Computed values

We ran r²SCAN+rVV10 on the point defect Cu_Au in NiAu2In in P4/mmm, #123 (1/16 substitution) and found that its substitution energy E_sub is 0.1 eV.
We ran PBEsol on the point defect Mo_Nb in Nb3S4 in P63/m, #176 (1/12 substitution) and found that its substitution energy E_sub is 0.9 eV.
When the point defect Rh_Nb in niobium tetratelluride in C2/c, #15 (1/6 substitution) is calculated with LDA (remark: doubtful: it includes the strain energy of another functional's geometry), the substitution energy E_sub is 2.4 eV.
When the point defect Sn_In (6-fold site) in indium(II) selenide in Pmmn, #59 (1/12 substitution) is calculated with HSE06 (remark: doubtful: it includes the strain energy of another functional's geometry), the substitution energy E_sub is 0.3 eV.
When the point defect Ag_Cd (site 3 of 3) in Cd3Hg4ZnS8 in Pm, #6 (1/6 substitution) is calculated with HSE06 (remark: doubtful: it includes the strain energy of another functional's geometry), the substitution energy E_sub is 2.4 eV.
When Ge substituting for Al in MoCuAl4 in I4/mmm (1 in 16) is calculated with BEEF-vdW (remark: doubtful: it includes the strain energy of another functional's geometry), the substitution energy E_sub is 0.4 eV.
When Rh substituting for Cu in chalcopyrite CuGaS2 in I-42d (1 in 8) is calculated with PET-OMat-S (machine-learned potential), the substitution energy E_sub is 1.7 eV.
When the point defect Cd_Ta in TaV2 Laves phase in Fd-3m, #227 (1/8 substitution) is calculated with MACE-MPA-0 (machine-learned potential), the substitution energy E_sub is 1.8 eV.
We ran HSE06 on the point defect S_O (site 2 of 4) in UI2O8 in P21/c, #14 (1/32 substitution) (remark: doubtful: it includes the strain energy of another functional's geometry) and found that its substitution energy E_sub is 3.7 eV.
We ran r²SCAN on the point defect Sb_Bi in Cs2InBiI6 in R-3, #148 (1/4 substitution) and found that its substitution energy E_sub is 0.6 eV.
When the point defect Ag_Au (site 2 of 3) in YPd4Au3 in Pmma, #51 (1/12 substitution) is calculated with MACE-MPA-0 (machine-learned potential), the substitution energy E_sub is 0.3 eV.
When the point defect S_Te (site 3 of 4) in Nb2MoSe2Te4 in P3m1, #156 (1/16 substitution) is calculated with PET-MAD-S 1.6 (machine-learned potential) (remark: doubtful: it includes the strain energy of another functional's geometry), the substitution energy E_sub is -1.4 eV.
When the point defect Se_Te in tellurium(IV) iodide in P-1, #2 (1/6 substitution) is calculated with BEEF-vdW (remark: doubtful: it includes the strain energy of another functional's geometry), the substitution energy E_sub is 1.0 eV.
We ran r²SCAN on the point defect Pb_Zr in Ruddlesden-Popper Ba2ZrO4 in I4/mmm, #139 (1/5 substitution) and found that its substitution energy E_sub is 8.1 eV.
We ran PET-OMat-S (machine-learned potential) on the point defect Zr_Ta (site 1 of 2) in Ta4SnC2As in P-6m2, #187 (1/16 substitution) and found that its substitution energy E_sub is -0.9 eV.
We ran GAM on the point defect S_N (next to 3 Sc and 3 Ti) in Sc2Ti2N3 in P-1, #2 (1/15 substitution) (remark: doubtful: it includes the strain energy of another functional's geometry) and found that its substitution energy E_sub is 1.4 eV.